Calculated properties

## tetragonal MgZnSe₂ (P-4m2, no. 115), Pd_Zn defect, chemically ordered alloy
r2SCAN+rVV10 results
remark: the spin is unsure
μ_Pd in the PAW sphere at defect charge state q = -1: 0.58 μB

## the reaction WF6* + Zn* → WF5* + ZnF* on W(110)
r2SCAN+rVV10//rev-vdW-DF2 results
remark: this method puts whole depositions too far uphill; an adsorbed state has a lower form, perhaps behind a barrier
reaction energy at infinite separation of the adsorbed species: -1.86 eV